According to LDA, CdSnF6 (Fm-3m) (at 16 GPa) has an average high-frequency dielectric constant of 2.107, a n_∞ (orientational average) of 1.452 and an extraordinary minus ordinary refractive index of 0.000.
According to PBEsol, CdHOF (Pmn21) has an average high-frequency dielectric constant of 3.209 and a n_∞ (orientational average) of 1.791.
According to LDA, RbAuF6 (R-3) has an average high-frequency dielectric constant of 2.573, a n_∞ (orientational average) of 1.604 and an extraordinary minus ordinary refractive index of 0.027.
At the PBEsol level, Li3YSc2S3Te3 (P31m) shows an average high-frequency dielectric constant of 7.580 and a n_∞ (orientational average) of 2.753.
At the PBEsol level, ordered Ta0.5Nb0.5CoSi (P-4m2) (ε_biax = +1.5% in the (001) plane, all other strains zero) (remark: doubtful) shows an average high-frequency dielectric constant of 21.24 and a n_∞ (orientational average) of 4.608.
According to r²SCAN, YCuSnSeS2 (Cc) has an average high-frequency dielectric constant of 8.768 and a n_∞ (orientational average) of 2.961.
At the r²SCAN level, ordered PtSn0.75Si0.25S (P1) (remark: doubtful) shows an average high-frequency dielectric constant of 16.18 and a n_∞ (orientational average) of 4.023.
At the r²SCAN level, La2SnSe4 (C2/m) shows an average high-frequency dielectric constant of 8.009 and a n_∞ (orientational average) of 2.830.
At the r²SCAN level, As2Te5 (Fdd2) (remark: doubtful: it relaxed to a cell whose proportions differ from the given one's by over 8%) shows an average high-frequency dielectric constant of 7.398 and a n_∞ (orientational average) of 2.720.
At the PBEsol level, La4Se3SF4 (Fmm2) (remark: doubtful) shows an average high-frequency dielectric constant of 6.468 and a n_∞ (orientational average) of 2.543.
At the r2SCAN+D3(BJ) level, ordered CuBS0.5Te0.5Se (C2) shows an average high-frequency dielectric constant of 9.322 and a n_∞ (orientational average) of 3.053.
According to r²SCAN, Ba4H4AtCl3 (I4mm) has an average high-frequency dielectric constant of 3.617, a n_∞ (orientational average) of 1.902 and an extraordinary minus ordinary refractive index of -0.021.